First-principles data

| Formula | Space group | System | Functional | Result |
|---|---|---|---|---|
| Ba<sub>2</sub>V<sub>3</sub>O<sub>9</sub> | P2<sub>1</sub> | Rh on the vanadium site (site 2 of 3), site fraction 1/6 | AM05 | total magnetization of the cell 2 μ_B; maximum local spin moment 0.815 μ_B |
| Zr<sub>4</sub>IrPt(101) surface | P4/mcc | 4.2 Å thick film | SG4 | calculated band-gap energy 0.00 eV |
| Na<sub>3</sub>CrH<sub>6</sub> | R-3 | Mn on the Cr site, site fraction 1/7 | LDA | calculated largest spacing between adjacent energy levels near the Fermi level 1.411 eV; calculated energy gap between occupied and unoccupied states 0.000 eV |
| ZrAuGa(11-20) surface | P6<sub>3</sub>mc | 4.4 Å thick film | GGA-PBEsol | surface energy 1.65 J/m2 |
| Hf3TaSe4Te4 | Cm | - | r²SCAN+D3(BJ) | mean atomic volume 27.2 Å³/atom |
| Sr<sub>4</sub>PbSe<sub>5</sub>(100) surface | I4/m | 4.9 Å thick film | HSE | calculated smallest direct gap 1.551 eV |
| CsCl-type PdIn | - | Ta on the In site, site fraction 1/16 | HSE | electronic density of states near the Fermi level (within about 0.4 eV) 0.347 states/eV per atom |
| Mg<sub>6</sub>CuZn(100) surface | I4/mmm | 6.6 Å thick film | HISS | calculated band-gap energy 0.00 eV |
| CuAgSi<sub>4</sub>P<sub>6</sub> | Cm | - | r²SCANh | alloy formation enthalpy from the Imm2 parent compounds CuSi<sub>2</sub>P<sub>3</sub> and AgSi<sub>2</sub>P<sub>3</sub> 9.580 meV/atom |
| La<sub>2</sub>AuCu<sub>4</sub>Sn<sub>3</sub> | C222 | - | r²SCAN | length of lattice vector a 6.346 Å; lattice constant b 6.371 Å; c-axis lattice parameter 10.35 Å |
| Pt<sub>3</sub>CuAl<sub>6</sub> | P3m1 | neutral Cu-on-Al antisite defect (site 5 of 6), supercell of 40 atoms | r²SCAN | average nearest-neighbor outward relaxation at the defect site -0.021 Å; max. displacement of host atoms 0.145 Å |
| CdZnSSe | Pmm2 | B substituting for Zn (site 2 of 3), 1 in 6 | r²SCAN | length of lattice vector a 4.000 Å; lattice constant b 4.089 Å; c-axis lattice parameter 17.06 Å; average bond length at the dopant site (4 nearest neighbors) 1.971 Å; change in average atomic volume -2.751 % |